First-principles data

When 1T-HfTe2 (space group P-3m1, no. 164) (under +1.5% shear between [1-100] and [11-20]) is calculated with HSE06+D3(BJ) (remark: doubtful: the k-mesh, or the interpolation on it, may be too coarse), the electronic density of states near the Fermi level (within about 0.2 eV) is 0.091 states/eV per atom.
When tetragonal CoPtGeSi (space group P4mm, no. 99) (fixed PtTiGeSi cell) is calculated with DFT-LDA (remark: doubtful), the electronic density of states near the Fermi level (within about 0.2 eV) is 0.685 states/eV per atom and the spin polarisation in the vicinity of the Fermi level is -23.79 %.